{"formula": "beta-Ga2O3", "case": "Ca–Si complex (CaGa–SiGa), charge state 0, at two Ga sites coordinated by 6 O at 1.94–2.07 Å and 4 O at 1.84–1.87 Å, respectively", "xc": "r²SCAN", "remark": "such values missed their lab check, which had only other elements", "initial-state Ga 2p binding-energy shift from the perfect crystal (one atom 2.7 Å from the defect's centre) [eV]": 0.21, "initial-state Ga 2p binding-energy shift from the perfect crystal (one atom 2.8 Å from the defect's centre) [eV]": -0.02, "initial-state Ga 2p binding-energy shift from the perfect crystal (one atom 3.6 Å from the defect's centre) [eV]": 0.34, "initial-state Ga 2p binding-energy shift from the perfect crystal (one atom 4.0 Å from the defect's centre) [eV]": 0.29, "initial-state Ga 2p binding-energy shift from the perfect crystal (one atom 4.2 Å from the defect's centre) [eV]": -0.25}